monoclinic HfO2 [P21/c], interstitial Li, charge 0, spin 1/2, about C1 symmetry, nucleus: Hf with 7 O at 2.05 to 2.23 Å, 3.3 Å from the atom with the most spin by DD-PBE0 on HSE06 geometries (remark: hardly checked against measurements for such a metal; this charge is never the stable one; the orbital term is left out, and may be large; the isotropic part lacks core polarization) -> ¹⁷⁷Hf Fermi contact hyperfine interaction 17.1 MHz, ¹⁷⁷Hf anisotropic hyperfine parameter b (A∥ = a + 2b) -0.87 MHz
HfZrO4 [Pc], Ge on Hf's site, polar orthorhombic phase, Hf and Zr in alternate (001) planes, charge +1, spin 1/2, about C1 symmetry, nucleus: Hf with 7 O at 2.01 to 2.60 Å, 2.6 Å from the atom with the most spin by DD-PBE0 on HSE06 geometries (remark: the isotropic part lacks core polarization) -> ¹⁷⁷Hf Fermi contact hyperfine interaction -6.91 MHz, ¹⁷⁷Hf anisotropic hyperfine parameter b (A∥ = a + 2b) 0.32 MHz